{"compound": "Hf0.25Zr0.75O2:Sc (Pca2₁, 6.25% cation-site substitution, 1.56% of O sites vacant for charge balance)", "system": "zero stress, single Zr23Hf7Sc2O63 SQS, single domain, axis 1 ∥ long axis, axis 3 ∥ P (fluorite reference)", "method": "LDA", "remark": "not checked against measurements", "elastic stiffness C44 [GPa]": 82, "elastic stiffness C55 [GPa]": 87, "elastic stiffness C66 [GPa]": 121}
{"compound": "Mg5Hg3", "space_group": "P63/mcm", "system": "r2SCAN structure", "method": "PBEsol + Boltzmann transport with a constant relaxation time", "remark": "the same calculation in r2SCAN missed its lab check on Hall coefficients for a constant mean free path", "295 K ordinary Hall coeff. (low field, B along a, − for electrons, + for holes) [×10⁻¹⁰ m³/C]": 4.50, "295 K low-field ordinary Hall coefficient (B along c, electrons negative, holes positive) [×10⁻¹⁰ m³/C]": 4.65, "ordinary R_H at 295 K (low-field limit, directional average, negative if electron-like) [×10⁻¹⁰ m³/C]": 4.55}
{"compound": "atomic H on Si-precovered Ru(0001) (15.7 Si/nm²)", "system": "surface cell area 1.59 nm²", "method": "r2SCAN+rVV10//rev-vdW-DF2", "remark": "the same calculation in rev-vdW-DF2 missed its lab check on clean surfaces; the search may have missed a lower arrangement of the layer", "formation energy with H2(g) as the reference state [eV]": -0.51}
{"compound": "gas-phase reaction Al(CH3CH(CH3)O)(CH3)2 + Si(OOH)(OSiH3)3 → Al(OOSi(OSiH3)3)(CH3CH(CH3)O)(CH3) + CH4", "system": "second reactant: a molecular model of a hydroperoxide; surface modeled: silica", "method": "PBE0-D3(BJ)//ωB97X-D3(BJ)", "remark": "not checked against measurements; the new group bends back onto the metal, which a surface may not allow", "enthalpy change of the reaction at 298 K [kJ mol⁻¹]": -185.9}
{"compound": "tin at a Σ5 coincidence-site-lattice symmetric tilt boundary in fcc Rh, (310) plane and [001] tilt axis", "system": "substituted for Rh, areal solute concentration 4.38 atoms/nm²", "method": "r2SCAN + Landauer transport", "remark": "this method missed its lab check on pure metals' clean boundaries; the solute changed the boundary's structure; may not be converged", "increase in resistance-area product over the clean boundary [fΩ m²]": 0.108, "area-specific resistance [fΩ m²]": 0.632, "R̄ [%]": 59.9, "Landauer conductance divided by cross-sectional area [×10¹⁵ S/m²]": 0.9477}
{"compound": "the reaction CH3OH* → CH3O* + H* on Mo/N-terminated β-Mo2N(001)", "method": "harmonic transition-state theory on optB88-vdW//rev-vdW-DF2", "remark": "the same calculation in rev-vdW-DF2 missed its lab check on barriers", "log10 of the forward rate coefficient in s⁻¹ at 200 °C": 8.7, "log10 of the forward rate coefficient in s⁻¹ at 300 °C": 9.4, "log10 of the forward rate coefficient in s⁻¹ at 400 °C": 9.8, "log10 k_b (s⁻¹ per site, unit coverages) at 300 °C": 1.9, "log10 of the reaction probability per gas-surface collision at 300 °C": 0.0}
{"compound": "AuAl2", "space_group": "Fm-3m", "system": "(100) surface, fluorite-type structure, 18.0 Å slab, relaxed in the 1×1 cell, cut between atomic planes 1.50 Å apart, with Al outermost on one side and Au on the other", "method": "r2SCAN", "E_vac − E_F (on the side cut with Al outermost) [eV]": 4.3, "E_vac − E_F (on the side cut with Au outermost) [eV]": 4.3}
{"compound": "gaseous Cd(OH)2", "system": "name: dihydroxocadmium", "method": "r2SCAN-D4//ωB97X-D3(BJ)", "remark": "not checked against measurements", "vertical ionization potential [eV]": 10.03, "adiabatic ionization potential [eV]": 9.95, "VEA [eV]": 0.25, "EA_adiab [eV]": 0.76, "anion VDE [eV]": 1.59}
{"compound": "gamma-HZr", "system": "after r2SCAN structural relaxation", "method": "HSE06 + Boltzmann transport with a constant mean free path", "remark": "not checked against measurements", "transverse orbital magnetoresistance Δρ/ρ at Bλ = 100 T nm (averaged over three axes) [%]": 1.4, "transverse orbital magnetoresistance Δρ/ρ at Bλ = 1000 T nm (averaged over three axes) [%]": 43, "longitudinal orbital MR (three-axis average, field × mean free path = 100 T nm) [%]": 0.27, "longitudinal orbital MR (three-axis average, field × mean free path = 1000 T nm) [%]": 7.0}
{"compound": "AlMe3 adsorbed on bare Ta(110)", "system": "coverage 0.81 per nm², intact", "method": "rev-vdW-DF2", "remark": "the same calculation in r2SCAN+rVV10 missed its lab check; counts from the monomer, though the vapour can be largely dimers; at best metastable, as a reacted form is lower in r2SCAN+rVV10", "ΔE_ads (negative means binding) [eV]": -1.73}
{"compound": "4H-SiC(0001), with one H on each top Si atom, after adsorbing 6.1 H per nm²", "system": "0.98 nm² cell", "method": "r2SCAN+rVV10", "remark": "a rebuilt layer, which a real surface needn't reach; from a provisional projection; on the hexagonally stacked one of this polytype's two terraces", "average H–C ICOHP of added H bonded to 1 C [eV]": -8.63, "average H–C ICOBI of added H atoms coordinated to 1 C": 0.91}
{"compound": "M-phase (P21/c) HfO2 (001) film with 2 layers of metal ions and vacuum on both sides", "system": "26 Å² surface cell, 2 × (one O swapped for 2 F) on each of the top and bottom faces", "method": "r2SCAN+rVV10", "remark": "not checked against measurements", "bond length averaged over surface fluorine atoms attached to 1 cation [Å]": 1.90, "average net Bader charge of F with 1 cation neighbor at the surface [e]": -0.66, "average bond length of 2-fold coordinated surface F [Å]": 2.08, "average Bader charge on surface F atoms bonded to 2 cations [e]": -0.73, "average bond length of 3-fold coordinated surface O [Å]": 2.08, "average Bader charge on surface O atoms bonded to 3 cations [e]": -1.30}